[r2SCAN] Cr3Si-type Ta3Pt: absorption of a small sphere in water (400 to 700 nm) = 9.4 μm²/μm³, absorption of a small sphere in water (700 to 1350 nm) = 3.3 μm²/μm³